First-principles data

When the reaction HCOOH* → HCO* + OH* on Ru(0001) precovered with 1.3 dmpd per nm² (1.59 nm² cell, dmpd: 2,4-dimethylpentadienyl) is calculated with r2SCAN+rVV10//rev-vdW-DF2 (remark: the same calculation in rev-vdW-DF2 missed its lab check on clean surfaces' barriers; an adsorbed state may be short-lived), the Ea,rev (from separately adsorbed products) is 0.76 eV.